Calculated properties

According to DFT-HSE06, W(B) in Al₇BN₈ [Cm] (alloy with an ordered atomic arrangement) (remark: a charge may not be stable; the carriers may be the host's own) has a lowest stable net charge of -3 e.